Computed values

DLPNO-CCSD(T)/CBS//B3LYP-D4 plus ωB97M-V/SMD solvation run on the aqueous reaction HF + AlCl2(SbH2)(H2O) → AlFCl2(H2O) + SbH3, undissociated molecules at 1 mol/L in pure water, no explicit solvent (remark: checked against only a few measurements; the continuum hydrates HF too weakly) finished: Gibbs free energy of reaction at 25 °C = -133.8 kJ/mol
r²SCAN run on Zr_Sn-doped Zn2SnO4 (P4122) at 12.5% site fraction, 1.5×10²¹ Zr/cm³, periodic array of neutral dopants, at the undoped r2SCAN lattice, no spin-orbit coupling (remark: the same calculation in HSE06 missed its lab check) finished: calculated change in Eg with doping (host-like valence edge to host-like conduction edge) = 0.182 eV
r²SCAN+rVV10 run on a free-standing (0001) film of 7 cation layers cut from wurtzite (P63mc) AlN, 2×2 cell, with 3 × (OH⁻ added on the positive face and H⁺ added on the negative face), doped with 1 Ga for Al per 33 Å² cell, dopants in the outermost cation layer at the polarization's positive face (remark: not checked against measurements) finished: mean CN_eff(Ga) = 3.9, mean distance from Ga to its bonded neighbours = 1.942 Å, average atoms-in-molecules (AIM) charge on gallium = 1.62 e, average change in bond vectors far from the dopants = 0.00 Å
harmonic transition-state theory on optB88-vdW//rev-vdW-DF2 run on the reaction SiCl4* → SiCl3* + Cl* on Ni-terminated δ-Ni2Si(100) (axes b < a < c) precovered with 5.7 Cl per nm², 1.05 nm² cell (remark: the same calculation in rev-vdW-DF2 missed its lab check on clean surfaces' barriers; any barrier to entering the layer is left out; DFT didn't follow the whole path; may be too fast, as any rise to the separated fragments isn't counted) finished: log10 γ (reaction probability per gas-phase collision with the surface, no blocking by the layer, 300 °C) = -4.0
r²SCAN molecular dynamics run on clean Mo(100) + 1.3 S/nm², recoil ejection of S from the surface, kick along the outward normal to the S atom, which has 5 S-Mo bonds to the surface and is outermost, 0.79 nm² cell at 0 K, one trajectory after a recoil of 7.391 eV finished: peak restoring force on S = 3.86 eV/Å, upward displacement of the S atom at maximum force = 0.98 Å, polar angle of the outgoing velocity as the S comes free = 1 degrees, surface-parallel component of the S kinetic energy at escape = 0.00 eV, slab kinetic energy at the moment of S escape = 0.16 eV, max. displacement in the slab as the S gets clear = 0.19 Å
RPBE on rescaled r²SCAN geometries run on Ni2Al3 (P-3m1), F trapped at a vacancy of Al, the lowest of the inequivalent Al sites, F next to 2 Al, one Ni atom moved from its own site to a site of Al, including the vacancy's formation, F taken from HF with release of H2, removed Al referred to the pure element (remark: not checked against measurements) finished: heat of solution without zero-point correction = 2.66 eV, ZPE-corrected solution energy (ZPE from r2SCAN) = 2.60 eV
r²SCAN+rVV10 run on a-Si3N4 (NH2 areal density = 4.3 nm⁻², NH areal density = 4.3 nm⁻²), etch step (*N)3Si(OH) + H2O(g) + H2O(g) → (*N)2Si(OH)2 + *NH + H2O(g) (H2O breaking the Si-N back bond, with a second H2O as the proton's relay), at the Si that starts bonded to O at 1.65, N at 1.73, N at 1.78 and N at 1.79 Å, whose 1.78 Å bond breaks, 1.16 nm² cell (remark: not checked against measurements; one patch of a glass that a learned potential made; one site of one small amorphous model; the surface is metastable, as it has a lower form) finished: E(slab with both reactants co-adsorbed) − E(slab) − ΣE(isolated molecules) = -1.46 eV, energy of the separated products relative to the separated reactants for the best site found = -1.72 eV
RPBE on r²SCAN geometries run on ZrC (#225), Pt diffusion via vacancies, on Zr's site, paired with a vacancy of Zr (remark: not checked against measurements) finished: solute–vacancy binding enthalpy at 0 K (positive when the pair is bound) = 2.68 eV
r²SCAN on HSE06 geometries run on Si2N2O (Cmc21), F on O's site next to N on O's site, charge +1, spin 1/2, about Cs symmetry, nucleus: F with 2 Si at 1.78 to 1.79 Å, part of the defect, 3.04 Å from the atom with the most spin (remark: in a test radical the isotropic part was over 25% off the all-electron value) finished: Fermi contact hyperfine constant for ¹⁹F = -7.34 MHz, anisotropic hf coupling A_aniso of ¹⁹F (A∥ = A_iso + 2A_aniso) = 1.21 MHz
RPBE//r²SCAN+rVV10 run on Ta(110) with 3.3×10¹⁴ Br/cm² on its terrace, etch step *TaBr2 + *Br → TaBr3(g) (the Ta is an adatom, and takes Br from the terrace), 1.23 nm² cell (remark: not checked against measurements) finished: reaction energy to the adsorbed product in its most stable configuration found = 0.53 eV
r²SCAN+rVV10//rev-vdW-DF2 run on surface reaction CH3CHCHC* → CH2CHCHC* + H* over η2-CuAl(001) (Al/Cu termination, b < c < a setting) (remark: the same calculation in rev-vdW-DF2 missed its lab check) finished: barrier height from the adsorbed reactant to the transition state = 1.17 eV
r²SCAN run on TiSi (#62), Bi atom occupying a Ti lattice site (BiTi) (remark: not checked against measurements) finished: solution energy of Bi relative to bulk Bi and bulk Ti = 6.15 eV
CCSD(T)//ωB97X-D3(BJ) run on the gas-phase dissociative ionization e⁻ + MgCl(OtBu) → Mg(OtBu)⁺ (rearranged) + Cl + 2 e⁻ (remark: not checked against measurements) finished: reaction threshold energy from thermochemistry at 0 K = 11.87 eV
r²SCAN run on tetragonal (P42/nmc) ZrO2 with Sr on 3.12% of the cation sites and Nb on 6.25% of the cation sites, stress-free, one quasi-random Zr29Nb2SrO64 cell (remark: the same calculation in r2SCAN+rVV10 missed its lab check) finished: energy referenced to the polar Pca21 structure = 16.4 meV per formula unit
r²SCAN+rVV10 run on TiN(111) terminated by a full NH layer at the next N lattice sites, reaction N-TiCl3* + NH3 + NH3 → N-TiCl2(NH2)* + NH3·HCl (co-reactant's ligand exchange; following N-H* + TiCl4 → N-TiCl3* + HCl; the grafted Ti is bonded to one N and two NH of the surface), 0.93 nm² cell (remark: the saddle covers only a later part of the step; the saddle covers only part of the step; the saddle may be that of another motion) finished: zero-point vibrational energy (ZPVE) correction to the barrier height, measured from the adsorbed state = 0.02 eV, zero-point energy correction to the transition-state energy relative to the separated reactants = 0.17 eV
RPBE on r²SCAN geometries run on HfC (#225), diffusion of interstitial W (remark: not checked against measurements) finished: migration barrier in all three dimensions = 1.14 eV, formation energy of the highest transition state for W migration, referenced to bulk W = 10.79 eV